Within SOGGA11, MoPd3 (P63/mmc, hexagonal) is found to have an elastic constant C33 of 338.8 GPa, an elastic constant C44 of 58.72 GPa, a highest zone-centre vibration of the computed cell of 217.2 cm⁻¹, a Poisson's ratio (Hill average) of 0.328, a longitudinal speed of sound in a polycrystal of 5.113 km/s and a transverse speed of sound in a polycrystal of 2.586 km/s.
Ti6GaSi (Pm-3, cubic) was studied in GGA-PBEsol (remark: without LO-TO splitting), where its top optical phonon equals 325 cm-1.
Within GGA-PBEsol, Ta4NbMoC3 (P3m1) is found to have a bulk modulus of 267 GPa.
YCoAl2 (Cmcm, orthorhombic) was studied in PBEsol+DMFT, where its largest lasting moment of a d shell in the paramagnet equals 0.132 μB, its largest instantaneous moment of a d shell equals 1.368 μB and its mass enhancement of the quasiparticles equals 1.154.